Calculated properties

## θ-TaN (P-6m2, hexagonal)
DFT (r2SCAN) results
theoretical band gap: 0.0 eV
experiment: TaN (ε, hexagonal, P-62m): band gap 0 eV (a metal, no gap)